Calculated properties

Crystal & Space group & System & Functional & Result \\
\hline
CaPbSeO$_{6}$ & P312 & - & SevenNet-l3i5 (machine-learned potential) & volume per atom 13.9 Å^3/atom \\
ordered Ag$_{4}$Al$_{1.5}$Ga$_{1.5}$ & Pm & Pm configuration, 58% heteroatomic pairs & rMS-RPBEl & electronic density of states near the Fermi level (within about 0.4 eV) 0.285 states/eV per atom \\
CoSnAl$_{2}$ & Cmcm & in the CoGaAl$_{2}$ lattice & DFT-PBEsol & Debye temperature Θ$_{D}$ from the average sound velocity 414.2 K \\
Pt$_{2}$ZnSi$_{2}$ & C2/m & - & hybrid DFT (HSE06) & theoretical E$_{gap}$ 0.00 eV \\